Simulation summary

α-cristobalite SiO2(101) with 4.9 single silanols per nm², band of the O-H stretch of hydrogen-bonded OH bonded to Si (the lower in wavenumber of 2 such; one mode per cell) at the reacting site after the step O-H* + HfCp(NMe2)3 → O-Hf(C5H5)(NMe2)2* + HNMe2, 1.6 nm² cell
functional: rev-vdW-DF2
remark: the product may have lower forms
mean length of the stretching bonds: 1.041 Å

gaseous GaMe2(NMe2), name: (dimethylamido)dimethylgallium
functional: CCSD(T)//ωB97X-D3(BJ)
remark: not checked against measurements; the ion is at best metastable
adiabatic electron affinity: -0.18 eV
anion vertical detachment energy: 0.62 eV

gaseous As(OH)3, name: trihydroxyarsine
functional: ωB97M-V without VV10//ωB97X-D3(BJ)
remark: not checked against measurements
mean static electronic polarizability: 6.50 Å³

transition state of the gas-phase ligand exchange Co(CH2CHCH2)(CO)3 + SiH3N(CH3)2 → Co(N(CH3)2)(CO)3 + SiH3CH2CHCH2, on the S = 0 spin surface
functional: ωB97X-D3(BJ)
magnitude of the imaginary frequency: 253 cm-1
total Hirshfeld charge on the first reactant's atoms: 0.12 e